DFT results

GeTi₂O₆ [C2, No. 5] (fixed HfTi₂O₆ cell) was studied in PBEsol, where its mean distance to the nearest neighbour equals 1.815 Å and its mean distance from the Ge site to its 4 nearest neighbours equals 1.792 Å.

Within LDA, a freestanding sheet of Ti₄S₄Te₃Se (+4.8% equibiaxial in-plane strain) is found to have a mean distance to the nearest neighbour of 2.498 Å, a height between the outermost atoms of 3.028 Å, a shortest distance from Se to its first shell of neighbours of 2.564 Å and a longest distance from Se to its first shell of neighbours of 2.564 Å.